Simulation summary

crystal	symmetry	system	method	remark	result
β-Si3N4(0001) with 6.0 NH2 and 6.0 NH per nm²	-	band of the symmetric N-H stretch of weakly hydrogen-bonded NH2 bonded to Si (4 modes per cell) at the reacting site before the step N-H* + Hf(MeCp)2Me(OMe) → N-Hf(MeCp)2(OMe)* + CH4, 1.5 nm² cell	rev-vdW-DF2	not checked against measurements	surface-normal component of the infrared intensity per cell 0.1 km/mol
wurtzite GaN	P6_3mc	Cu-on-Ga substitution, charge +1, spin 3/2, about C3v symmetry, nucleus: Ga with 4 N at 1.93 to 1.97 Å, 3.2 Å from the atom with the most spin, mean of 9 alike	r2SCAN on HSE06 geometries	-	⁶⁹Ga quadrupole coupling constant 8.42 MHz; Voronoi spin population of the atom 0.001 electrons
amorphous In-Ga-Zn oxide (In:Ga:Zn = 2:1:1)	-	In atom (bonded to 6 O; 3.86 Å from the defect) at an O vacancy (charge 0; the missing O was bonded to 1 In, 1 Ga and 2 Zn; nearest metals In at 1.5 Å, Ga at 1.8 Å, Zn at 1.8 Å, Zn at 2.8 Å and Ga at 3.7 Å)	HSE06 on r2SCAN geometries	such values missed their lab check, which had only other elements; a learned potential made the glass	C_Q(¹¹⁵In) 157 MHz
ZrCl4(PH3) → ZrCl4 + PH3 (gas phase)	-	-	B2GP-PLYP-D3(BJ)//ωB97X-D3(BJ)	not checked against measurements	bond dissociation energy D_0 0.52 eV
AlH(N(CH3)3)* on Co(0001)	-	-	r2SCAN+rVV10//rev-vdW-DF2	the same calculation in rev-vdW-DF2 missed its lab check	formation energy (reference phases: Al(s), CH4(g), NH3(g), H2(g)) 0.91 eV
abstraction saddle point of the gas-phase reaction Zn(CH3)2 + CH3 → Zn(CH2)(CH3) + CH4	-	doublet path	ωB97X-D3(BJ)	-	abs(ν_imag) 1744 cm⁻¹; Hirshfeld charge of the first reactant fragment 0.02 e; net spin population on the first reactant fragment 0.49
Al at the Σ9 (114)[1-10] symmetric tilt grain boundary in fcc Ir	-	one solute atom per 1.25 nm²	DFT-r2SCAN	only its sign was checked against measurements; the parted cell's thin grains changed as it relaxed	change in ideal work of separation per segregant atom, Rice-Wang thermodynamic model, segregant at its most favourable site on either fracture surface (negative if embrittling) -0.47 eV; solute-induced change in work of separation, with the solute at its most stable site on either fracture surface -0.06 J/m^2
the gas-phase ion-pair formation e⁻ + RuO2(OH)2 → RuO(OH)2⁺ + O⁻ + e⁻	-	-	ωB97M-V//ωB97X-D3(BJ)	not checked against measurements; unsure, as CCSD(T) disagrees	thermodynamic energy threshold E_thr at 0 K 11.64 eV
monoclinic HfO2	P21/c	F on O's site next to In on Hf's site, charge 0, on the O site with 3 Hf at 2.04 to 2.14 Å, atom: Hf with 6 O at 2.05 to 2.19 Å and 1 F at 2.15 Å, 2.1 Å from the defect	r2SCAN ΔSCF	such values missed their lab check, which had only other elements; the frozen core may make Hf's shifts 10 to 20% too large	Hf 4f BE shift vs. pristine crystal 0.32 eV; initial-state component of the hafnium 4f XPS chemical shift, referenced to the defect-free host 0.29 eV; screening contribution to the Hf 4f binding-energy shift with respect to the pristine crystal 0.03 eV
wurtzite Al0.67Sc0.33N with In on 4.17% of the cation sites	-	stress-free, one quasi-random Al30Sc16In2N48 cell, single domain	DFT-PBEsol	not checked against measurements	C11 289 GPa; C12 147 GPa; C13 131 GPa; C33 185 GPa; C44 93 GPa
Ni5Ge3	C2/c	r2SCAN structure, axes c < b < a	LAK	-	ρλ (constant λ, from direction-averaged σ) 14.1 ×10⁻¹⁶ Ω m²
gaseous S(OMe)2⁻	-	doublet, anion of: dimethoxosulfur	ωB97X-D3(BJ)	-	ZPVE 2.216 eV
δ-TiN	-	(110) top surface, current in that plane and perpendicular to [1-10], single crystal with fully diffuse surfaces	r2SCAN + a Boltzmann size-effect model	not checked against measurements; its bulk resistivity comes from a calculation that missed its lab check	thin-film resistivity at 295 K and 5 nm thickness 20.4 μΩ cm; thin-film resistivity at 295 K and 10 nm thickness 18.3 μΩ cm; thin-film resistivity at 295 K and 20 nm thickness 17.3 μΩ cm
elementary step CH2CH* + * → C2H2* + H* on Ni(111)	-	-	r2SCAN+rVV10//rev-vdW-DF2	the same calculation in rev-vdW-DF2 missed its lab check	activation barrier relative to the adsorbed reactant 0.26 eV
elementary step CCHCHCHCHC* → 2CHCHC* on the Ru(10-15) surface	-	-	rev-vdW-DF2	-	breaking C–C bond length in the transition state 1.92 Å; magnitude of the TS imaginary frequency with the slab atoms held fixed 470 cm⁻¹; net charge on the adsorbate at the saddle point (Bader partitioning) -1.35 e; ΔE_ZPE‡ for the forward reaction -0.06 eV
4H-SiC (space group P6₃mc) in which N replaces 6.25% of the C atoms (3.0×10²¹ cm⁻³)	-	periodic array of neutral dopants, site beside 4 Si (quasi-cubic), at the undoped r2SCAN lattice, site symmetry 3m, no spin-orbit coupling	TASK on r2SCAN geometries	not checked against measurements; another form is close in energy, and other methods may prefer it	shift of the valence band maximum on doping, referenced to the host atomic cores -0.089 eV; valence-band-edge spectral weight after doping 92 %; N-projected weight of the valence-band edge 0.9 %